First-principles data

O2Si (Ibam, No. 72), Bi_{Si} defect (site 1 of 2), 1 in 12 by hybrid DFT (HSE06) => cell parameter a 5.079 angstrom, unit-cell parameter b 11.08 angstrom, lattice parameter c 8.995 angstrom, mean distance between the dopant and its 4 nearest neighbours 2.077 angstrom, relative change in volume per atom 3.344 %
HfSe4Te (P2/m, No. 10), two-dimensional (2D) nanosheet, 2 layers by DFT-LDA => electron affinity 4.90 eV